DFT results

With r²SCAN, we obtain for a nearest-neighbor Ca_Al–Ge_Al pair in 2H-aluminium nitride (q = 0) a net atomic charge from Bader analysis for one N atom 1.3 Å from the center of the defect of -2.05 e, a net atomic charge from Bader analysis for one N atom 2.4 Å from the center of the defect of -2.15 e, a net atomic charge from Bader analysis for one N atom 2.5 Å from the center of the defect of -2.15 e, an average Bader charge of 2 N atoms 2.7 Å from the defect center of -2.33 e, a net atomic charge from Bader analysis for one N atom 3.3 Å from the center of the defect of -2.15 e and a net atomic charge from Bader analysis for one N atom 3.4 Å from the center of the defect of -2.41 e.

With r²SCAN on r²SCAN+rVV10 geometries, we obtain for an N atom (in C4H12HfN2; bonded to 2 C and Hf, and to Zr of the surface; one of 2 alike) of the adsorbed product of the step Hf(NMe2)3* → Hf(NMe2)2* + NMe2* (earlier: Hf(NMe2)4 dissociates at its bond to NMe2) on bare monoclinic ZrO2(-111) (coverage 0.75 per nm²) (remark: the product may have lower forms) a ground-state Bader charge of N of -1.33 e, a QTAIM charge of N in the presence of the core hole, including the hole's charge of -1.22 e, an increase in the adsorbate's Bader electron population with the core hole (an overestimate of the charge transfer) of 0.26 and a highest minus lowest initial-state N 1s core-level shift (CLS) among like atoms of 0.20 eV.

Calculations on a surface N atom (bonded to 4 Ta, and to Si of the adsorbate; 0.3 Å above the adsorbate-free surface's top heavy atom) beside reacted SiH3Cl (split into SiH2 (on N and Ta), H (on Ta) and Cl (on Ta)) on bare cubic TaN(100), distorted (coverage 0.65 per nm²) with r²SCAN on r²SCAN+rVV10 geometries (remark: the thin slab distorts; the surface is metastable, as it has a lower form; other products may be lower) yield a ground-state Bader charge of N of -1.83 e and a QTAIM charge of N in the presence of the core hole, including the hole's charge of -1.52 e.

With r²SCAN, we obtain for a nearest-neighbor F_N–Sc_Ga pair in hexagonal gallium mononitride (charge +2, atom: N with 3 Ga at 1.94 to 1.96 Å and 1 Sc at 2.05 Å, 2.0 Å from the defect) a ground-state Bader charge of N of -1.65 e and a shift in the QTAIM atomic charge of N from its value in the defect-free crystal of -0.04 e.

Calculations on an N atom (in C2CoNO3; bonded to O and Co) of the adsorbed product of the step Co(CO)3(NO) → Co(CO)2(NO)* + CO on OH-terminated m-HfO₂(-111) (terminal OH: 2.3 nm⁻², bridging OH: 2.3 nm⁻²) (at a coverage of 0.76/nm²) with r²SCAN on r²SCAN+rVV10 geometries (remark: the product may have lower forms) yield a ground-state Bader charge of N of 0.07 e.